When Bi$_\text{P}$ in ZB InP (uncharged) is calculated with HSE06, the on-site IFC of Bi (isotropic) is 10.2 eV/Å². When an In atom (bonded to 6 O; 3.92 Å from the defect) at an O vacancy holding two H (charge +2; as one H on metal and a hydroxyl; the missing O was bonded to 1 In and 2 Ga; nearest metals Ga at 1.9 Å, Ga at 2.1 Å, In at 2.3 Å, Zn at 2.9 Å and Zn at 3.1 Å) in non-crystalline InGaZnO$_4$ is calculated with r²SCAN (remark: such values missed their lab check, which had only other elements; a learned potential made the glass; includes a lasting rearrangement of the glass; the sign means little, as η is near 1), the nuclear quadrupole interaction constant C_Q(¹¹⁵In) is -120 MHz and the EFG asymmetry parameter η is 0.99. When a surface Ru atom (bonded to 9 Ru, and to 2 C and Ru of the adsorbate; 0.2 Å above the adsorbate-free surface's top heavy atom; one of 3 alike) beside intact adsorbed tricarbonyl(2,3-dimethylbutadiene)ruthenium on bare Ru(0001) (coverage 0.99 per nm²) is calculated with r²SCAN ΔSCF on r²SCAN+rVV10 geometries (remark: its lab check passed, but had no case like this; at best metastable, as a reacted form is lower), the Ru 3d5/2 core-level binding energy relative to E$_F$ (calibrated against one experimental peak) is 279.69 eV, the Ru 3d5/2 core-level shift with respect to the substrate line is -0.31 eV, the initial-state part of BE(Ru 3d5/2) − BE(substrate Ru 3d5/2) is -0.27 eV and the final-state relaxation term in BE(Ru 3d5/2) − BE(substrate Ru 3d5/2) is -0.04 eV. We ran rev-vdW-DF2//r²SCAN+rVV10 on the reaction O-H* + MoO2Cl2 → O-MoO2Cl* + HCl at a full inhibitor layer of butylamine (bound by BuNH2 + OH* → C4H10N* + H2O; 3.6 per nm²), less one molecule per cell, on amorphous Al2O3 with 7.2 OH per nm² (1.11 nm² cell) (remark: not checked against measurements; an unconfirmed saddle; one patch of a glass that a learned potential made; the slab has a lower form) and found that its E$_{TS}$ relative to the separated reactants is -0.37 eV and its activation barrier relative to the adsorbed state is 0.69 eV. We ran ωB97M-V/SMD//B3LYP-D4 on the second transition state in the aqueous oxidation of the Si-As bond of SiH2(OH)-AsH2 (a cluster model of arsenic-doped silicon) by HO2⁻ (3 further explicit waters, etchant at 1 mol/L, multistep oxidation; at this point: As-O forms, Si-As breaks, O-O breaks and H transfer) and found that its Wiberg index of the scissile Si–As bond to the leaving group is 0.55, its intrinsic atomic orbital (IAO) charge on the Si center is 1.13 e and its IAO charge on the leaving As is -0.26 e. When the gas-phase reaction LaCl2(NHtBu) → LaCl2 + NHtBu is calculated with a collision-limit estimate on ωB97M(2)//PBE0-D3(BJ) (remark: not checked against measurements), the log10 k$_∞$ (s⁻¹), upper bound, 200 °C is -24.8, the log10 k$_∞$ (s⁻¹), upper bound, 300 °C is -17.1 and the log10 k$_∞$ (s⁻¹), upper bound, 400 °C is -11.7. When Ca$_\text{i}$ in Si-I (charge-state-specific ground-state geometry) is calculated with HSE06 (remark: the spin is unsure), the relaxation volume in charge state 0 is 18.3 Å³, the dE_f/dε for biaxial strain in the (001) plane, tension positive, q = 0 is -141 meV/%, the strain sensitivity of the defect formation energy under [110] uniaxial tensile stress, signed minimum over orientations (q = 0) is -69 meV/% and the maximum ∂E$_{form}$/∂ε over orientations, uniaxial tension along [110] with lateral relaxation, charge state 0 is -62 meV/%. When an O atom (bonded to 3 Al at 1.79 to 1.96 Å; 4.6 Å into the amorphous Al2O3 from the interface) in a stack of orthorhombic HfO2(100) on amorphous Al2O3 is calculated with PBEsol ΔSCF on HSE06 geometries (remark: atoms' shifts narrowly missed their lab check; one small model of the interface; the band offset between the layers probably has the wrong sign), the O 1s binding energy shift with respect to the average peak position within the orthorhombic HfO$_2$ is 0.59 eV, the initial-state part of the O 1s shift (relative to the mean line inside the orthorhombic HfO2) is -0.28 eV and the final-state (screening) part of the O 1s shift (relative to the mean line inside the orthorhombic HfO2) is 0.87 eV. We ran PBE0-D3(BJ)//ωB97X-D3(BJ) on the gas-phase ion-pair formation e⁻ + B2(OH)4 → HOB(OH)B(O)OH⁺ (rearranged) + H⁻ + e⁻ (parent molecule: tetrahydroxydiboron) (remark: not checked against measurements) and found that its thermochemical threshold E$_{th}$(0 K) is 8.86 eV. When non-defect Hf-O bond near the interface of a-InGa$_3$Zn$_2$O$_8$ covered by a-HfO$_2$ (3.0 Å into the amorphous HfO2 from interface 1, total charge 0, reaction: among the atoms of Hf-O + HF, a step that breaks O-Hf, O-H, O-Hf, O-Hf, Hf-O, Hf-O and Hf-F and forms Zn-O, O-Hf, O-Hf, O-Hf, O-Hf, O-Hf, O-H, Hf-F, Hf-O, Hf-F and Hf-O) is calculated with RPBE + transition-state theory with a kT/h prefactor (remark: one path at one site in one model; a more direct path may be much lower; may include a change elsewhere in the stack; more than one step, with one saddle converged; not checked against measurements), the log10(k$_{forward}$ [s⁻¹]), ZPE included, at 125 °C is -3.0, the log10(k$_{forward}$ [s⁻¹]), ZPE included, at 400 °C is 3.8, the common logarithm of the zero-point-corrected back-reaction rate in s⁻¹ at 125 °C is -2.3 and the common logarithm of the zero-point-corrected back-reaction rate in s⁻¹ at 400 °C is 4.2. We ran LDA on wurtzite AlN with 16.7% Zn and 16.7% Ti on the cation sublattice (zero external stress, random alloy modelled by one Al$_{32}$Zn$_8$Ti$_8$N$_{48}$ SQS) and found that its piezoelectrically stiffened longitudinal sound velocity along the c axis is 8.90 km/s. When a freestanding (211)-oriented antipolar Pbca HfO$_2$ thin film with a thickness of 5 cation layers (planes indexed in a 10.0 × 5.2 × 5.0 Å lattice, strained by +1.5% along both in-plane axes, bare surfaces) is calculated with r²SCAN+rVV10 (remark: not checked against measurements; the k-mesh can miss a band edge), the electron affinity (EA) based on the bulk conduction band edge, averaged over the top and bottom surfaces is 2.66 eV. When V$_\text{Hf}$ in monoclinic HfZrO$_4$ (space group Pc, monoclinic) (polar orthorhombic phase, Hf and Zr in alternate (001) planes, charge -4, atom: Zr with 7 O at 1.96 to 2.43 Å, 3.6 Å from the defect) is calculated with HSE06 ΔSCF on r²SCAN geometries (remark: such values missed their lab check, which had only other elements), the Zr 3d binding energy shift with respect to the pristine bulk is -0.87 eV. We ran harmonic transition-state theory on optB88-vdW//rev-vdW-DF2 on the reaction Ta(N(CH3)2)4* → Ta(N(CH3)2)3* + N(CH3)2* on N-terminated ε-TaN(10-11) (remark: the same calculation in rev-vdW-DF2 missed its lab check on barriers) and found that its log10(k$_1$/s⁻¹), forward step, T = 200 °C is 12.6, its log10(k$_1$/s⁻¹), forward step, T = 300 °C is 12.6, its log10(k$_1$/s⁻¹), forward step, T = 400 °C is 12.6 and its log10 of the reverse rate constant in s⁻¹ at 300 °C, per site at unit coverages is -3.8. We ran r²SCAN on an O atom (bonded to 3 Ga; 3.35 Å from the defect) at an O vacancy holding two H (charge +2; as one H on metal and a hydroxyl; the missing O was bonded to 4 Ga; nearest metals Ga at 1.8 Å, Ga at 2.1 Å, Ga at 2.2 Å, Ga at 2.4 Å and Ga at 3.3 Å) in non-crystalline Ga$_2$O$_3$ (remark: such values missed their lab check; a learned potential made the glass) and found that its NQCC C_Q for ¹⁷O is 6.49 MHz and its EFG asymmetry parameter η is 0.24. We ran binary-encounter-Bethe (BEB) theory on Hartree-Fock orbitals with an ωB97M-V threshold on gaseous Mo(allyl)3 (name: tris(allyl)molybdenum) (remark: not checked against measurements; Hartree-Fock's electronic state may differ from DFT's) and found that its total electron ionization cross section at 8 eV is 0.149 Å², its total electron ionization cross section at 10 eV is 1.08 Å², its total electron ionization cross section at 12 eV is 2.74 Å², its total electron ionization cross section at 15 eV is 5.58 Å², its total electron ionization cross section at 20 eV is 11.4 Å² and its total electron ionization cross section at 30 eV is 19.9 Å². When the polar Pca2₁ phase of Hf$_{0.5}$Zr$_{0.5}$O$_2$ with 3.12 cat.% Ba and compensating vacancies on 1.56% of O sites ((001) thin film under +2% biaxial strain, one quasirandom Zr$_{16}$Hf$_{15}$BaO$_{63}$ supercell) is calculated with PBEsol (remark: not checked against measurements), the calculated E$_{gap}$ (counting any defect levels) is 3.6 eV. When an O atom (bonded to 2 Ga and 1 Zn; 2.57 Å from the defect) at an O vacancy holding one H (charge -1; as H on metal; the missing O was bonded to 1 In, 2 Ga and 1 Zn; nearest metals Zn at 1.5 Å, Ga at 1.8 Å, Ga at 2.1 Å, Zn at 2.6 Å and In at 3.6 Å) in amorphous indium gallium zinc oxide with an atomic ratio of In:Ga:Zn = 2:3:1 is calculated with r²SCAN (remark: such values missed their lab check; a learned potential made the glass; metals trap two of the electrons, and in HSE06 such forms are almost never as stable as charge +1; the sign means little, as η is near 1), the NQCC C_Q for ¹⁷O is 3.16 MHz and the EFG asymmetry parameter η is 1. We ran DLPNO-CCSD(T)/CBS//B3LYP-D4 plus ωB97M-V/SMD solvation on the aqueous cleavage of the Si-N bond of Si(OH)2-NH in the ring Si(OH)2NH(SiH2NH) (a cluster model of silicon nitride) by F⁻ (extra explicit waters: 3, etchant: 1 M, mechanism: associative) (remark: this method missed its lab check; ωB97M-V's Si-N barriers are far below those from measured etch rates) and found that its maximum Gibbs energy rise from the reactants or any minimum to a later transition state at 25 °C is 38.8 kJ/mol and its log10 of the reaction rate per bond in 1/s from the Eyring equation at 25 °C with 1 M etchant is 6.0. We ran r²SCAN+rVV10 on a short-circuited TaN(111)/ZnO(0001)/TaN(111) capacitor with a wurtzite film and N-terminated electrodes (single-domain slab with 8 cation planes, TaN in the NaCl structure strained to fit it, atomically abrupt interfaces) (remark: this method missed its lab check; an electrode reconstructed; sensitive to the k-mesh; carriers spilled into the film in r2SCAN+rVV10, so barriers and fields reflect a pinned band edge, not the interface; includes any change in the interface's bonding) and found that its Δφ$_{Bn}$ on switching P from pointing toward the electrode to pointing away from it is -0.70 eV, its change in electron Schottky barrier height on polarization reversal, scaled to a thick film (P away from minus toward the electrode) is -0.68 eV and its effective screening length is -0.035 Å. When interstitial Mo in zinc-blende BP (space group F-43m) is calculated with HSE06 (remark: a lower state may be missing; this method missed its lab check on levels), the emission bandwidth at 300 K for electron capture by a center of charge +1 is 0.23 eV. When the reaction MoCl5 → MoCl4* + Cl* at a full inhibitor layer of 3-hexyne (bound by hexyne + H* → C6H11*; 2.7 per nm²), less one molecule per cell, on amorphous MoO3 with 4.1 OH per nm² (a model of molybdenum's native oxide) (1.46 nm² cell, gas at 10 Pa) is calculated with transition-state theory on HSE06-D3(BJ)//r²SCAN+rVV10 (remark: not checked against measurements; a product has no bond to the surface, and might desorb; its electronic state is in doubt; one patch of a glass that a learned potential made; the product can fall back, so it assumes a further step that takes 1 s; the top may be a constrained point on the way into the layer; with estimated vibrations), the log10 of the site-normalized net reaction rate in s⁻¹ at 250 °C, with competing channels neglected is -1.7, the log10 of the site-normalized net reaction rate in s⁻¹ at 400 °C, with competing channels neglected is -4.7 and the log10 of the site-normalized net reaction rate in s⁻¹ at 550 °C, with competing channels neglected is -6.6. We ran r²SCAN-D4/SMD//B3LYP-D4 on the aqueous cleavage of the As-O bond of As(OH)2-OAs(OH)2 (a cluster model of the native oxide of a III-V compound of As) by HF (extra explicit H2O: 3, etchant: 1 mol/L, pathway: direct, no adduct) (remark: this method missed its lab check) and found that its Gibbs free energy of the reactant complex relative to the separated reactants at 25 °C is 14.5 kJ/mol, its Gibbs free energy of the transition state (As–F formation, As–O cleavage, 4 H transfers) relative to the separated reactants at 25 °C is 59.7 kJ/mol and its G(product complex) − G(separated reactants) at 25 °C is 6.4 kJ/mol. When the gas-phase reaction of NbCl$_5$ with (CH$_3$)$_3$CNH$_2$ to form Nb((CH$_3$)$_3$CNH)Cl$_4$ by proton transfer and HCl elimination is calculated with PW6B95-D3(BJ)//ωB97X-D3(BJ) (remark: the same calculation in ωB97M-V missed its lab check on activation energies), the activation enthalpy at 298 K relative to the separated reactants on the singlet surface is 30.1 kJ/mol. We ran ωB97M-V/SMD//B3LYP-D4 on Si-O bond breaking by HF$_2$⁻(aq) in SiO$_2$ modeled as a Si(OH)$_3$-OSiH$_3$ cluster (extra explicit waters: 4, etchant: 1 M, mechanism: associative) (remark: this method missed its lab check) and found that its Gibbs free energy of the reactant complex relative to the separated reactants at 25 °C is 16.2 kJ/mol, its ΔG‡(TS1) vs. separated reactants (Si–F formation + H transfer, 25 °C) is 51.3 kJ/mol, its ΔG(separated reactants → intermediate adduct) at 25 °C is 30.6 kJ/mol, its Gibbs free energy of TS2 (Si–O bond cleavage with H transfer) relative to the separated reactants at 25 °C is 50.6 kJ/mol and its G(product complex) − G(separated reactants) at 25 °C is 11.4 kJ/mol. We ran BEEF-vdW on rev-vdW-DF2 geometries on an ordered monolayer of the thiol C18H38S (R-SH → RS* + H*, R = octadecyl, H* on a surface anion) on pristine m-ZrO$_2$($\bar{1}$11) (grafting density 4.51 molecules/nm², 2 per simulation cell) (remark: this kind of calculation missed its lab check; such changes were mostly too negative; protons moved, so the layer isn't quite the equation's product) and found that its ΔΦ (vacuum level shift, no band bending) is -0.48 eV. We ran r²SCAN+rVV10 on the reaction O-H* + MoO2Cl2 → O-MoO2Cl* + HCl at a full inhibitor layer of CF3COOH (bound by CF3COOH + OH* → C2O2F3* + H2O; 3.4 per nm²) on OH-terminated amorphous SiO$_2$ (4.1 OH nm⁻²) (1.45 nm² periodic slab model) (remark: one patch of a glass that a learned potential made; the slab has a lower form) and found that its transition-state Bader charge of the reacting O atom is -1.46 e, its transition-state Bader charge of the reacting H atom is 0.48 e, its transition-state Bader charge of the reacting Mo atom is 2.57 e and its transition-state Bader charge of the reacting Cl atom is -0.48 e. When an O atom (bonded to 3 In; 3.51 Å from the defect) at an O vacancy holding two H (charge +2; as one H on metal and a hydroxyl; the missing O was bonded to 3 In; nearest metals In at 1.9 Å, In at 2.1 Å, In at 2.3 Å, In at 3.1 Å and Ga at 3.3 Å) in amorphous In-Ga-Zn oxide (In:Ga:Zn = 2:1:1) is calculated with r²SCAN (remark: not checked against measurements; a learned potential made the glass; without the cell's charged background, about 0.2 eV higher per unit of positive charge; with the core hole its sign may differ), the O 1s binding energy shift in the initial-state approximation, relative to the O mean in the pristine film is -0.56 eV and the ΔE$_B$(O 1s, initial state) with respect to the same site in the defect-free cell is 0.34 eV. When the gas-phase ion-pair formation e⁻ + Ta(NtBu)(NEt2) → Ta(NEt2)⁻ + NtBu⁺ (rearranged) + e⁻ is calculated with ωB97M-V//ωB97X-D3(BJ) (remark: not checked against measurements), the thermochemical threshold E$_{th}$(0 K) is 11.65 eV. We ran binary-encounter-Bethe (BEB) theory on Hartree-Fock orbitals with an ωB97M-V threshold on gaseous SiCl3(Me-amd) (name: trichloro(N,N'-dimethylacetamidinato)silane) (remark: not checked against measurements) and found that its total electron ionization cross section at 10 eV is 0.153 Å², its total electron ionization cross section at 12 eV is 0.628 Å², its total electron ionization cross section at 15 eV is 3.01 Å², its total electron ionization cross section at 20 eV is 8.35 Å², its total electron ionization cross section at 30 eV is 16.5 Å² and its total electron ionization cross section at 50 eV is 23.5 Å². When V$_\text{B}$ in hexagonal BN (at the measured lattice, charge -2, spin 1/2, about Cs symmetry, nucleus: B with 3 N at 1.43 to 1.45 Å, 3.78 Å from the atom with the most spin, mean of 2 alike) is calculated with HSE06, the C$_Q$(¹¹B) is 3.70 MHz, the EFG asymmetry parameter η is 0.10, the spin density integrated over the atom's Voronoi cell is 0.002 electrons and the integrated p spin density inside the atomic PAW sphere is 0.001 electrons. We ran ωB97X-D3(BJ) on gaseous CH2ClCH2Cl (name: 1,2-dichloroethane) and found that its zero point energy (ZPE) is 1.603 eV, its minimum harmonic frequency ω$_{min}$ is 120 1/cm and its highest harmonic frequency is 3201 1/cm.